At the PBE level, Zr₄Os₅Al (No. 123) shows an average volume per atom of 17 Å³/atom.
At the r2SCAN+rVV10 level, CsLiMn₂As₂ (No. 99) shows a maximum atomic magnetic moment μ_max of 3.87 μB, a saturation magnetisation μ_0M_s of 0.00 T and an energy gain of the FM state over the most stable alternative spin configuration of -442 meV per magnetic atom.
According to r2SCAN+D4, P4S16 (P-1) has an energy above the convex hull of competing phases of 42 meV per atom.
At the r2SCAN level, RaRuPdSb₂ (No. 129) shows a total density of states (TDOS) at EF of 0.60 per eV per atom.
At the PBE level, LaZnPO (No. 166) shows an average volume per atom of 19 Å³/atom.
According to HSE06, HgS (mercury sulfide) (No. 15) has a calculated lowest direct bandgap of 2.47 eV. Experimentally, HgS (cinnabar (alpha), P3121) has a band gap of 2.1 eV (direct).
According to r2SCAN, VCoOsZn (P4/nmm) has a ΔEf of -0.2 eV per atom.
At the r2SCAN+U level, LiMn₂(PO₄)₂ (No. 5) shows a maximum atomic magnetic moment μ_max of 4.13 μB, a saturation magnetisation μ_0M_s of 0.62 T and an energy gain of the FM state over the most stable alternative spin configuration of 2 meV per magnetic atom.
According to r2SCAN+U, Ac2FeCrO6 (R-3) has a maximum atomic magnetic moment μ_max of 3.96 μB, a saturation magnetisation μ_0M_s of 0.00 T and an energy gain of the FM state over the most stable alternative spin configuration of -15 meV per magnetic atom.
According to r2SCAN, GdClF₂ (No. 63) has an average volume per atom of 16 Å³/atom.
According to r2SCAN+rVV10, Cs4Cu2Fe4O9 (P-1) has a density of 4.80 g cm⁻³ and an E_coh of 4.55 eV per atom.
At the r2SCAN+rVV10 level, FeZrI (No. 164) (remark: the magnetic order is undecided) shows a maximum atomic magnetic moment μ_max of 1.89 μB, a saturation magnetisation μ_0M_s of 0.17 T, a magnitude of the spin polarization at the Fermi level of 11 % and an energy gain of the FM state over the most stable alternative spin configuration of 0.0 meV per magnetic atom.